Within HSE, a Hg atom occupying a Ti lattice site in antiferrodistortive strontium titanium oxide (spin state with total moment 1 μB for defect charge -1 and 0 μB for defect charge -2) (remark: one charge is never the lowest (negative U); depends on the cell's size; may include a distortion of the host itself; such energies were too low in their lab check) is found to have a vertical PL energy, conduction band electron captured by the defect at q = -1 of 1.28 eV, a vertical optical ionization energy, electron to the conduction band, initial charge state -2 of 3.32 eV and a Franck-Condon photoionization energy for hole release from charge -1 of 2.07 eV. Within rev-vdW-DF2, the reaction MoBr4(g) + 3 SiH4(g) → MoSi2(s) + SiBr4(g) + 6 H2(g) (remark: this method missed its lab check, putting depositions too far uphill) is found to have a ΔE_rxn (electronic) of -3.99 eV, a ΔG at 200 °C with each gas at 1 bar of -5.30 eV, a ΔG at 300 °C with each gas at 1 bar of -5.54 eV and a ΔG at 400 °C with each gas at 1 bar of -5.79 eV. LN (LiNbO3) (R3c, rhombohedral) (LiNbO3 prototype, isotropic in-plane tensile strain in (11-20), out-of-plane dimension relaxed) was studied in r²SCAN (remark: past the first instability in r2SCAN), where its interatomic distance of the most elongated Li-O neighbor pair at 8% applied biaxial strain equals 2.581 angstrom, its interatomic distance of the most elongated Li-O neighbor pair at 10% applied biaxial strain equals 2.815 angstrom, its interatomic distance of the most elongated Li-O neighbor pair at 12% applied biaxial strain equals 3.000 angstrom, its interatomic distance of the most elongated Li-O neighbor pair at 13.3% applied biaxial strain equals 3.101 angstrom, its interatomic distance of the most elongated Li-O neighbor pair at 14% applied biaxial strain equals 3.170 angstrom and its interatomic distance of the most elongated Li-O neighbor pair at 15% applied biaxial strain equals 3.272 angstrom. A freestanding (100) thin film (t = 0.67 nm) of niobium monophosphide (NbP) (I41md, tetragonal) (4 layers of atoms, upper face decorated with ordered oxygen adatoms at an areal density of 2.6 nm⁻²) was studied in RPBE on rescaled r²SCAN geometries (remark: functionals differ widely on its moments), where its largest local magnetic moment on any atom equals 0.00 μB. The band of the C-C stretch of CH3 bonded to C (mixed with the N-C stretch of CH2 bonded to C and N; rock of CH3 bonded to C; the lower in wavenumber of 2 such; one mode per cell) at the reacting site before the step O-H* + O-Hf(NEtMe)3* → (O)2Hf(NEtMe)2* + HNEtMe (earlier: Hf(NEtMe)4 binds at O-H and loses NEtMe as HNEtMe) on amorphous SiO2 with 4.1 OH/nm² (cell area 1.5 nm²) was studied in GGA-PBEsol (remark: such values missed their lab check in r2SCAN+rVV10; one small patch, and a learned potential made the glass), where its harmonic vibrational wavenumber ν̃ equals 874 cm⁻¹. Within r²SCAN, an In atom (with a share of the trapped electrons; neighbours O at 2.09, 2.11, 2.14 and 2.45 Å; nearest metal In at 2.81 Å; 3.11 Å from the defect) at interstitial H (charge -1; as a hydroxyl; nearest metals Ga at 2.4 Å, In at 2.6 Å, Ga at 2.8 Å, In at 3.0 Å and In at 3.1 Å) in amorphous In-Ga oxide (In:Ga = 2:1) (remark: a learned potential made the glass; metals trap two of the electrons, and in HSE06 such forms are almost never as stable as charge +1) is found to have an excess s-electron population in the atomic sphere over that of the same atom in the absence of the defect of 0.12. Within harmonic transition-state theory on optB88-vdW//rev-vdW-DF2, the reaction Ru(C6H6)(chd)* → Ru(cyclo[CCHCHCHCHCH])(chd)* + H* on Ru(10-15) precovered with 1.2 chd per nm² (1.69 nm² cell, chd: 1,3-cyclohexadiene) (remark: the same calculation in rev-vdW-DF2 missed its lab check on clean surfaces' barriers; may be too fast, as any rise to the separated fragments isn't counted) is found to have a log10 of the probability of reaction per impinging gas molecule at 300 °C, provided the layer does not block it of 0.0. Within RPBE//r²SCAN+rVV10, the reaction H2S(g) → S(surface) + H2(g) on initially unpassivated silver (111) surface with sulfur adsorbed to an areal density of 4.6 atoms/nm² (0.86 nm² surface cell) (remark: r2SCAN+rVV10 missed its lab check; a rebuilt layer, which a real surface needn't reach) is found to have an integral reaction energy at this coverage, averaged from zero coverage of 0.02 eV. P substituted for Si at the coincidence interface of tetragonal MoSi2(110) and the Ti(0001) surface (one impurity atom per 0.71 nm², near-coincidence match of 4:9 surface cells, in-plane rotation 0.1°, misfit accommodated by straining the titanium 2.8% and 2.5%) was studied in GGA-PBEsol (remark: the same calculation in r2SCAN missed its lab check; an idealized interface, with no sites tried inside the Ti; a lower structure may exist; a lower, rearranged form isn't counted; the conductor would break within itself first), where its Rice-Wang change in cleavage work per impurity atom (negative when embrittling), impurity left on the Ti side of the cleaved interface equals -0.03 eV. Within r²SCAN, an O vacancy near the interface of orthorhombic Hf0.5Zr0.5O2(100) on amorphous SiO2 (3.0 Å into the orthorhombic Hf0.5Zr0.5O2 from interface 1) (remark: one site in one model; the same calculation in HSE06 missed its lab check) is found to have an ε(+1/0) − E_VBM (orthorhombic Hf0.5Zr0.5O2) of 3.41 eV, an ε(0/-1) − E_VBM (orthorhombic Hf0.5Zr0.5O2) of 4.24 eV and an ε(-1/-2) − E_VBM (orthorhombic Hf0.5Zr0.5O2) of 4.32 eV. Within r²SCAN, a vacancy of Sc in cubic Sc2O3 (Ia-3) (on the Sc site with 6 O neighbours at a mean 2.12 Å, net spin 1 μB at charge 0 and 0 μB at charge -1) (remark: one charge is never the lowest (negative U); this method missed its lab check) is found to have a (0/−) defect level above the top of the valence band of 1.21 eV and a (0/−) defect level below the bottom of the conduction band of 3.23 eV. an intermediate of the gas-phase ligand exchange PtF6 + SiH2I2 → PtF5I + SiH2FI (triplet, whose only reacting bonds are the old Pt-F and the new Si-F) was studied in r²SCAN-D4//ωB97X-D3(BJ) (remark: not checked against measurements; strong spin-orbit coupling is left out), where its enthalpy relative to the separated reactants at 298 K equals -202.1 kJ mol⁻¹. Within r²SCAN+rVV10, the band of the C-C stretch of CH bonded to two C and Ru (the lower in wavenumber of 2 such; one mode per cell) at the reacting site after the step RuCp2 → Ru(C5H5)* + C5H5* on pristine Rh(111) slab (cell area 1.0 nm²) (remark: the product may have lower forms) is found to have a ⟨d⟩ of the stretching bonds of 1.426 angstrom and a longitudinal Cartesian force constant between the bonded atoms of 28.0 eV/Å². Hf on Al's site next to interstitial H in wurtzite AlN (P63mc) (charge +1, spin 1/2, about Cs symmetry, nucleus: Al with 4 N at 1.88 to 1.90 Å, 3.63 Å from the atom with the most spin) was studied in DD-PBE0 on HSE06 geometries (remark: this charge is never the stable one; the isotropic part lacks core polarization), where its isotropic ²⁷Al HFCC equals 8.11 MHz and its ²⁷Al anisotropic hyperfine constant b (A∥ = a + 2b) equals 0.81 MHz. the decomposition of adsorbed SiCl2 to adsorbed SiCl and adsorbed Cl on silicon-terminated HfSi(210) (indexed with b < c < a) was studied in optB88-vdW//rev-vdW-DF2 (remark: not checked against measurements), where its energy of reaction with all species adsorbed separately equals -0.36 eV. A pair made of As on the Ga site and a vacancy on the Ga sublattice in ZB gallium(III) arsenide (charge state -2, total spin 1/2, point group approx. Cs) was studied in r²SCAN on HSE06 geometries, where its total net spin on arsenic atoms equals 0.83 electrons and its total net spin on gallium atoms equals 0.17 electrons. Within rev-vdW-DF2, an ordered monolayer of the aminosilane C10H17NSi (O-H* + R-SiMe2(NMe2) → O-SiMe2R* + HNMe2, R = phenyl) on 4H-SiC(0001):OH, with a 1:1 ratio of OH to top-layer Si atoms (coverage 3.05 molecules nm⁻², 2 per surface cell) (remark: this kind of calculation missed its lab check; on the hexagonally stacked one of this polytype's two terraces; such changes were mostly too negative; the uncoated slab has two close forms, which differ in work function) is found to have a WF shift vs. uncoated substrate (flat-band vacuum-level step) of -0.36 eV. Within r²SCAN+rVV10 on rescaled r²SCAN geometries, N trapped at a vacancy of Al in NbAl3 (I4/mmm) (the lowest of the inequivalent Al sites, N next to 3 Al and 2 Nb, including the vacancy's formation, N taken from N2 gas, removed Al referred to the pure element) (remark: not checked against measurements) is found to have an energy of solution ΔE_sol (ZPE not included) of 1.72 eV and an E_sol incl. r2SCAN ZPE of 1.74 eV. Within harmonic transition-state theory on rev-vdW-DF2, the reaction AlH2(dmap)* → AlH2* + dmap* on Al/Cu-terminated η2-CuAl(001) (axes b < c < a) (dmap: 1-dimethylamino-2-propoxide) (remark: this method missed its lab check on barriers) is found to have a lg(k_fwd/s⁻¹) at 200 °C of -4.4, a lg(k_fwd/s⁻¹) at 300 °C of -1.1, a lg(k_fwd/s⁻¹) at 400 °C of 1.1, a log10 of the reverse rate constant in s⁻¹ at 300 °C, per site at unit coverages of 3.3 and a log10 of the reactive sticking probability at 300 °C of 0.0. Within HSE06 on r²SCAN geometries, an O atom (bonded to 1 In and 2 Ga; 2.77 Å from the defect) at an O vacancy holding one H (charge +1; as H on metal; the missing O was bonded to 1 In, 1 Ga and 1 Zn; nearest metals Ga at 2.1 Å, Zn at 2.1 Å, In at 2.7 Å, Ga at 2.7 Å and Zn at 3.1 Å) in amorphous In-Ga-Zn oxide (In:Ga:Zn = 1:4:1) (remark: such values missed their lab check; a learned potential made the glass) is found to have a C_Q (e²qQ/h) of ¹⁷O of 5.64 MHz. Within binary-encounter-Bethe (BEB) theory on G0W0 levels//ωB97X-D3(BJ), gaseous RhClBr (name: bromochlororhodium) (remark: not checked against measurements) is found to have a Maxwellian-averaged ionization rate coefficient at an electron temperature of 2 eV of 3.7e-16 m³/s, a Maxwellian-averaged ionization rate coefficient at an electron temperature of 3 eV of 3.2e-15 m³/s, a Maxwellian-averaged ionization rate coefficient at an electron temperature of 5 eV of 2e-14 m³/s and a Maxwellian-averaged ionization rate coefficient at an electron temperature of 10 eV of 1e-13 m³/s. Within DD-PBE0 on HSE06 geometries, a pair made of a substitutional Mg atom and H at an interstitial site in diamond (carbon) (charge 0, spin 1/2, about Cs symmetry, nucleus: C with 4 C at 1.52 to 1.55 Å, 2.27 Å from the atom with the most spin, mean of 4 alike) is found to have a carbon-13 contact hyperfine coupling of 21.0 MHz, a ¹³C anisotropic hyperfine parameter b (A∥ = a + 2b) of 3.93 MHz and a Voronoi spin population of the atom of 0.028 electrons. polar Pca2₁ ZrO2 with anion-site N at 3.12% and charge-compensating O vacancies at 1.56% of the O sites (film normal (001), +2% biaxial strain, Zr32O61N2 supercell, collective polarization reversal through Pbcm (No. 57), oxygen crossing the cation planes) was studied in r²SCAN (remark: not checked against measurements), where its barrier height for polarization switching equals 169.9 meV per formula unit, its energy of the switched state relative to the initial state, with the dopant sites unchanged equals 16.6 meV per formula unit and its P_sp (half the switching charge along c) equals 71.2 μC/cm2. the surface reaction CH2CHCH2_ads → CH2CHCH_ads + H_ads on NiSi(010) terminated by both Ni and Si atoms (axis convention b < a < c) was studied in optB88-vdW//rev-vdW-DF2 (remark: not checked against measurements), where its energy of reaction with all species adsorbed separately equals 0.09 eV.